LaNi2AsN (No. 63) was studied in r2SCAN, where its shear modulus G equals 78.5 GPa, its Young's modulus of elasticity equals 200 GPa, its Poisson's ratio σ equals 0.27, its crystallographic density D_x equals 7.87 g/cm3, its bulk modulus −V(∂P/∂V) equals 148 GPa and its A_U equals 0.10.